{"compound": "HfSe2", "system": "sheet", "method": "MS2", "electron affinity [eV]": 5.0}
{"compound": "(110)-oriented zinc-blende gallium(III) nitride surface", "space_group": "F-43m", "system": "9.6 Å thick film", "method": "PBE0@PBE", "electron affinity [eV]": 3.5, "lab value": "GaN (wurtzite, P63mc): electron affinity 4.2 eV"}
{"compound": "stannous oxide", "space_group": "Pnma", "system": "two-dimensional structure, N = 3 layers", "method": "HSE06 hybrid DFT", "electron affinity [eV]": 2.9, "lab value": "SnO (P4/nmm): electron affinity 3.8 eV (printed film about 4 nm thick, UPS)"}
{"compound": "AlTaO4", "space_group": "C2/c", "system": "(010) surface, 15.0 Å film", "method": "revTPSS", "electron affinity [eV]": 3.8}
{"compound": "(100)-oriented In2SeS surface", "space_group": "Pmn21", "system": "6.1 Å thick film", "method": "BLYP+D3", "electron affinity [eV]": 4.2}
{"compound": "(11-20)-oriented titanium(II) sulfide surface", "space_group": "P-6m2", "system": "6.4 Å thick film", "method": "r2SCAN meta-GGA", "electron affinity [eV]": 3.6}
{"compound": "InGaAlAs3", "space_group": "P3m1", "system": "(11-20) surface, 8.2 Å film", "method": "revTPSS", "electron affinity [eV]": 4.0}
{"compound": "(100)-oriented GeSi5 surface", "space_group": "Imm2", "system": "H-terminated 5.8 Å slab", "method": "DFT (PBE)", "electron affinity [eV]": 3.2}
{"compound": "δ-gallium(II) selenide", "system": "two-dimensional structure, N = 3 layers", "method": "r2SCAN+D3(BJ)", "electron affinity [eV]": 3.7, "lab value": "GaSe (phase not stated): electron affinity 3.35 eV"}
{"compound": "4H-tin(IV) sulfide", "space_group": "P63mc", "system": "two-dimensional structure, 1-layer slab", "method": "PBE+D3(BJ)", "electron affinity [eV]": 5.2, "lab value": "SnS2 (P-3m1): electron affinity 4.24 eV"}
{"compound": "(010)-oriented Ge2STe surface", "space_group": "Cm", "system": "10.0 Å thick film", "method": "DFT (PBEsol)", "electron affinity [eV]": 4.2}
{"compound": "Ga3Al2P5", "space_group": "R3m", "system": "(11-20) surface, 7.8 Å film", "method": "optB88-vdW", "electron affinity [eV]": 4.2}
{"compound": "(001)-oriented baddeleyite-type TaNO surface", "system": "10.1 Å thick film", "method": "SCAN", "electron affinity [eV]": 5.1}
{"compound": "(010)-oriented CaCdS2O8 surface", "space_group": "Amm2", "system": "6.9 Å thick film", "method": "DFT (PBEsol)", "electron affinity [eV]": 3.7}
{"compound": "(110)-oriented NaCl-type cesium iodide surface", "system": "5.4 Å thick film", "method": "HSE06@PBE", "electron affinity [eV]": 1.3, "lab value": "CsI (Pm-3m): electron affinity 0.1 eV"}
{"compound": "GaBSb2", "space_group": "P3m1", "system": "(11-20) surface, 4.0 Å film", "method": "PBE+D3", "electron affinity [eV]": 3.9}